PBE+D3(BJ) predicts that ordered InSe0.75S0.25 in P3m1 has a B0 of 28 GPa.
SevenNet-l3i5 (machine-learned potential) gives HfCoSi2 in Pmma a B0 of 149 GPa.